Computed values

BaMg2Au3 (P4/mmm) was studied in GGA-PBEsol, where its ΔH_f equals -0.56 eV/atom. tetragonal ordered TaPdAl₀.₅In₀.₅ (P-4m2) was studied in DFT-LDA, where its elastic constant C33 equals 248.3 GPa, its elastic constant C44 equals 81.12 GPa, its Poisson's ratio ν_H in the Hill approximation equals 0.319, its aggregate compressional wave velocity V_P equals 4.953 km/s, its shear sound speed (polycrystalline) equals 2.556 km/s and its Debye temperature Θ_D from the average sound velocity equals 323.8 K. PX-phase PbTiO₃ was studied in WC (remark: doubtful: it includes the strain energy of another functional's geometry), where its ΔH_f equals -2.36 eV/atom. Experiment gives PbTiO3 (macedonite, P4mm) a formation enthalpy of -1198.7 kJ/mol (298.15 K). trigonal ScNb₃C₂P₂ (P3m1) was studied in HISS, where its calculated energy band gap equals 0.00 eV. Within PBEsol+SOC, rhombohedral NiMoF₆ (R-3) is found to have a total magnetic moment per atom of 0.00 μB per atom. tetragonal La₅Cd₂Sn (I4/mcm) (under biaxial strain of -2.4% in the (001) plane) was studied in HSE, where its electronic density of states near the Fermi level (within about 0.4 eV) equals 1.034 states/eV per atom, its strain energy per atom equals 6.839 meV per atom and its mean in-plane stress (negative in compression) equals -1.256 GPa. tetragonal Ca₄BiSe₂Cl (I4/mmm) was studied in r²SCAN, where its ΔH_f equals -1.95 eV/atom. Within r²SCAN-L, tetragonal WPdNi₆ (P4/mmm) (remark: doubtful: it includes the strain energy of another functional's geometry) is found to have a ΔH_f of -0.02 eV/atom. Within MACE-MPA-0 (machine-learned potential), cubic TiCu₄Cd (F-43m) (remark: without LO-TO splitting) is found to have a highest-frequency Γ mode without LO–TO splitting of 297 1/cm. Mn5Pt (Pmmm) was studied in SevenNet-l3i5 (machine-learned potential), where its softest optical mode frequency at q = 0 (negative if unstable) equals 36.46 1/cm. Within SevenNet-l3i5 (machine-learned potential), FeAuSb4 (P2/m) is found to have a ΔH_f of -0.08 eV/atom. Within MACE-MPA-0 (machine-learned potential), orthorhombic ZrMo₃ (Immm) is found to have a ΔH_f of -0.02 eV/atom. Within HSE, CaBeNH (P3m1) is found to have a density ρ of 2.610 g/cm³, an average nearest-neighbor distance ⟨d_NN⟩ of 1.762 Å, a cell parameter a of 3.168 Å, a lattice constant c of 4.693 Å and a N-site bond length averaged over the 3 nearest neighbours of 1.904 Å. monoclinic Ag₅Te₂Se (C2/c) was studied in v2-sregTM (remark: doubtful: the average over energy may be far from the value at the Fermi level itself, and can even change the other way), where its electronic density of states near the Fermi level (within about 0.4 eV) equals 0.377 states/eV per atom. Within optPBE-vdW, trigonal ordered Mg₀.₅Cd₀.₂₅Zn₀.₂₅O (P3m1) (under biaxial strain of +1.2% in the (0001) plane) is found to have a volume of 13.6 Å^3/atom. triclinic AlTeF (P-1) was studied in vdW-DF, where its harmonic average of the effective mass of holes over crystal directions equals 0.606 mₑ. rocksaline MgMoN₂ (under biaxial strain of +1.5% in the (0001) plane) was studied in GGA-PBEsol, where its softest optical mode frequency at q = 0 (negative if unstable) equals 118.4 1/cm, its mean clamped-ion dielectric constant equals 11.91 and its polarization-averaged long-wavelength refractive index equals 3.450. Within DFT-LDA, orthorhombic HfZrNi₂Au (Cmmm) is found to have an electronic density of states near the Fermi level (within about 0.2 eV) of 0.603 states/eV per atom. Within rev-vdW-DF2, trigonal Sn₃Mo₂SSe₉ (P3m1) is found to have a volume of 23.4 Å^3/atom. Within B3LYP, monoclinic C₂Cl₆Se (P2₁/m) (at 3 GPa) is found to have a calculated minimum direct band gap of 2.785 eV. monoclinic ZrPtS₃Se (Cm) was studied in r²SCAN+D3(BJ), where its harmonic average of the effective mass of holes over crystal directions equals 0.932 mₑ. trigonal AsS₂ (P-3m1) was studied in HSE06+D3(BJ), where its ΔH_f equals -0.03 eV/atom. Within BEEF-vdW, orthorhombic Hf₃NiC (Cmcm) is found to have a calculated energy band gap of 0.00 eV. C6H8N8O8 (C2/m) (at 1.5 GPa) was studied in GLLB-SC, where its calculated energy band gap equals 1.59 eV. Within GGA-PBEsol, cubic NbIrPb (F-43m) (remark: doubtful) is found to have a harmonic average of the effective mass of holes over crystal directions of 0.709 mₑ. Within SevenNet-l3i5 (machine-learned potential), orthorhombic TiCo₆Ge₅ (Cmmm) (remark: doubtful: it relaxed to a cell whose proportions differ from the given one's by over 8%) is found to have a volume of 12.4 Å^3/atom. Within r²SCAN+rVV10, monoclinic C₁₆H₈Br₂As₂O₂ (P2₁/c) (remark: doubtful: the cells may differ in a second way, such as a distortion that only some of them made, so their differences needn't come from the stated change) is found to have an electron band mass of 1.78 mₑ. hexagonal SnMgSeTe (P6₃mc) was studied in r²SCAN+rVV10, where its density ρ equals 4.648 g/cm³, its average nearest-neighbor distance ⟨d_NN⟩ equals 2.742 Å, its cell parameter a equals 4.220 Å, its lattice constant c equals 16.19 Å and its Mg-site bond length averaged over the 3 nearest neighbours equals 2.539 Å. SiO2 (P21) was studied in r²SCAN, where its electron band mass equals 0.55 mₑ. Measurements on SiO2 (amorphous) find an electron mass of 0.5 m_e (film, tunnelling effective mass, thermally grown thin oxide, Fowler-Nordheim tunnelling). Within RPA@r²SCAN, rhombohedral MoInO₂ (R-3m) is found to have a ΔH_f of -1.33 eV/atom. Within BLYP, trigonal ordered Sr₀.₂₅Ca₀.₇₅Ag (P3m1) (remark: doubtful: it includes the strain energy of another functional's geometry) is found to have a ΔH_f of -0.30 eV/atom. tetragonal Sr₂HfSnSe₆ (P4mm) was studied in r²SCAN, where its electronic density of states near the Fermi level (within about 0.2 eV) equals 0.382 states/eV per atom.